Simulation summary

| Formula | System | Method | Remark | Result |
|---|---|---|---|---|
| SiCl3CH3 on the Si-terminated (10-12) surface of NbSi2 | - | rev-vdW-DF2 | this method missed its lab check | adsorption energy (negative if bound) -0.43 eV; formation energy (against CH4(g), SiH4(g), HCl(g) and H2(g)) -2.81 eV |
| H2S on the (0001) face of β-Si3N4 with surface densities of 6.0 nm⁻² Cl and 6.0 nm⁻² NH | molecular adsorbate, areal density 0.67 nm⁻² | CCSD(T)-corrected RPA+rSE//r²SCAN+rVV10 | not checked against measurements | adsorption energy (negative if bound) -0.16 eV |
| PF3 on the (111) surface of rhodium precovered with 5.1 phosphorus atoms per nm² | periodic surface cell of 1.57 square nanometres | rev-vdW-DF2 | this method missed its lab check on clean surfaces; the surface itself rearranges | adsorption energy (negative if bound) -1.45 eV |
| Sc(acac)3 adsorbed on Sc/Si-terminated ScSi(010) (axes c < a < b) | acac: acetylacetonate | r²SCAN+rVV10//rev-vdW-DF2 | the same calculation in rev-vdW-DF2 missed its lab check; the program warned about an electronic state | adsorption energy (negative if bound) -5.61 eV; formation energy (against Sc(s), CH4(g), H2O(g) and H2(g)) 6.25 eV |
| MoCp(CO)2(NO) adsorbed on Mo(110) precovered with 1.7 (Cp) per nm² | periodic surface cell of 1.75 square nanometres | rev-vdW-DF2 | this method missed its lab check on clean surfaces; an adsorbed state may be short-lived; it may split as it lands | adsorption energy (negative if bound) -6.30 eV |
| CH3CH(CH3)OH on the (111) surface of iridium precovered with 11.6 fluorine atoms per nm² | periodic surface cell of 1.03 square nanometres | RPBE//rev-vdW-DF2 | the same calculation in rev-vdW-DF2 missed its lab check on clean surfaces | adsorption energy (negative if bound) -0.83 eV; change in adsorption energy from the clean surface (positive if weaker) -0.87 eV |
| 2,2,6,6-tetramethyl-3,5-heptanedione (enol) adsorbed on dried amorphous SiO2, with strained, exposed Si and 1.4 free OH per nm² | coverage 0.34 per nm², intact | HSE06-D3//r²SCAN+rVV10 | the same calculation in r2SCAN+rVV10 missed its lab check; one small patch, and a learned potential made the glass; the surface is metastable, as it has a lower form | adsorption energy (negative if bound) -1.96 eV |
| Sn(NMe2)4 adsorbed on 4H-SiC(0001), with one H on each top Si atom | coverage 1.02 per nm², intact | r²SCAN+rVV10 | not checked against measurements | adsorption energy (negative if bound) -0.55 eV |
| CF3COOH adsorbed on a bare anatase TiO2(101) slab | molecular adsorbate, areal density 0.86 nm⁻² | rev-vdW-DF2//r²SCAN+rVV10 | not checked against measurements | adsorption energy (negative if bound) -1.11 eV |
| SiClF3 on Si-terminated hexagonal MoSi2(10-11) | - | r²SCAN+rVV10//rev-vdW-DF2 | the same calculation in rev-vdW-DF2 missed its lab check | adsorption energy (negative if bound) -0.31 eV; formation energy (against HF(g), SiH4(g), HCl(g) and H2(g)) -5.28 eV |
| H2 on Si0.5Ge0.5(100) whose Si–Ge dimers carry OH on Si and H on Ge, alternating sides along the row | molecular adsorbate, areal density 0.82 nm⁻² | ωB97M-V//r²SCAN+rVV10 | not checked against measurements; one random arrangement of the alloy | adsorption energy (negative if bound) -0.10 eV |
| IrCl(CO)3 adsorbed at the (011) face of IrSi with Si termination (axis convention b < a < c) | - | r²SCAN+rVV10//rev-vdW-DF2 | the same calculation in rev-vdW-DF2 missed its lab check; some starts fell apart, so it may be short-lived | adsorption energy (negative if bound) -3.44 eV; formation energy (against Ir(s), CH4(g), H2O(g), HCl(g) and H2(g)) 3.75 eV |
| AlMeCl2 adsorbed on fluorinated α-Al2O3(0001), with 15.3 bridging F per nm² | coverage 0.73 per nm², intact | r²SCAN+rVV10 | not checked against measurements; counts from the monomer, though the vapour can be largely dimers | adsorption energy (negative if bound) -0.42 eV |
| WO2I2* on W(110) | - | RPBE//rev-vdW-DF2 | the same calculation in rev-vdW-DF2 missed its lab check; some starts fell apart, so it may be short-lived | adsorption energy (negative if bound) -3.49 eV; formation energy (against W(s), HI(g), H2O(g) and H2(g)) -4.47 eV |
| SiH3(NMe2) adsorbed on bare amorphous InGaZnO4 | molecular adsorbate, areal density 0.86 nm⁻² | ωB97M-V//r²SCAN+rVV10 | not checked against measurements; one small patch, and a learned potential made the glass; at best metastable, as a reacted form is lower in r2SCAN+rVV10 | adsorption energy (negative if bound) -2.21 eV |
| Si2H6 on clean Si(100)-p(2×2) with buckled dimers | molecular adsorbate, areal density 0.85 nm⁻² | HSE06-D3//r²SCAN+rVV10 | the same calculation in r2SCAN+rVV10 missed its lab check; at best metastable, as a reacted form is lower in r2SCAN+rVV10 | adsorption energy (negative if bound) -0.84 eV |
| Ru(EtCp)(dmpd) adsorbed on Ru(10-15) | dmpd: 2,4-dimethylpentadienyl | r²SCAN+rVV10//rev-vdW-DF2 | the same calculation in rev-vdW-DF2 missed its lab check | adsorption energy (negative if bound) -4.70 eV; formation energy (against Ru(s), CH4(g) and H2(g)) 11.09 eV |
| adsorbed Cl atom on the mixed Co–Si termination of CoSi(100) in the presence of preadsorbed O (10.2 atoms nm⁻²) | periodic surface cell of 1.17 square nanometres | r²SCAN+rVV10//rev-vdW-DF2 | the same calculation in rev-vdW-DF2 missed its lab check on clean surfaces; the surface itself rearranges; the energy of spin polarization is rev-vdW-DF2's; the layer rearranges into a lower form than its reference; the layer has a lower arrangement that the search missed; may include a further rebuilding of the surface; the slab's lower magnetic state isn't used | adsorption energy (negative if bound) -3.89 eV |
| hexafluoroacetylacetone (enol) adsorbed on amorphous HfO2 with 6.7 OH per nm² | molecular adsorbate, areal density 0.84 nm⁻² | HSE06-D3//r²SCAN+rVV10 | not checked against measurements; one small patch, and a learned potential made the glass; at best metastable, as a reacted form is lower in r2SCAN+rVV10; a bond of the surface opens | adsorption energy (negative if bound) -1.21 eV |
| hexafluorobutadiene adsorbed on bare cubic TaN(100), distorted | coverage 0.65 per nm², intact | r²SCAN+rVV10 | this method missed its lab check; the thin slab distorts; the surface is metastable, as it has a lower form; at best metastable, as a reacted form is lower in r2SCAN+rVV10 | adsorption energy (negative if bound) -3.45 eV |
| TiCl4 adsorbed on bare monoclinic WO3(001) | coverage 0.92 per nm², intact | RPBE-D3//r²SCAN+rVV10 | not checked against measurements | adsorption energy (negative if bound) -0.50 eV |
| Hf(MeCp)2Me(OMe) adsorbed on hydroxylated monoclinic ZrO2(-111), with 4.5 bridging OH per nm² | molecular adsorbate, areal density 0.75 nm⁻² | ωB97M-V//r²SCAN+rVV10 | not checked against measurements | adsorption energy (negative if bound) -1.86 eV |
| NO/C54-TiSi2(111) (Si-terminated) | - | r²SCAN+rVV10//rev-vdW-DF2 | the same calculation in rev-vdW-DF2 missed its lab check | adsorption energy (negative if bound) -2.57 eV; formation energy (against NH3(g), H2O(g) and H2(g)) 1.89 eV |
| SiCl2F2 adsorbed on Ni-terminated δ-Ni2Si(100) (axes b < a < c) | - | RPBE//rev-vdW-DF2 | the same calculation in rev-vdW-DF2 missed its lab check | adsorption energy (negative if bound) 0.12 eV; formation energy (against HF(g), SiH4(g), HCl(g) and H2(g)) -3.57 eV |